Calculated properties

- low-density amorphous structure of InGaZnO4 at 5.53 grams per cubic centimetre, H atom (of a hydroxyl; nearest O at 0.996 and 1.70 Å; its O has Ga at 1.91 Å (which has 4 O), Zn at 2.01 Å (4 O), In at 2.41 Å (6 O)) at interstitial H (charge +1; as a hydroxyl; nearest metals Zn at 2.4 Å, Ga at 2.5 Å, Ga at 2.5 Å, In at 2.6 Å and In at 3.0 Å): HSE06 on r2SCAN geometries (remark: such values missed their lab check, which had only other elements; a learned potential made the glass) NQCC C_Q for ²H 0.199 MHz, quadrupole asymmetry parameter η 0.13